With r²SCAN, we obtain for CaGa4O8Sr (space group P2_1, #4) a magnetization M of 0.00 Bohr magnetons per atom.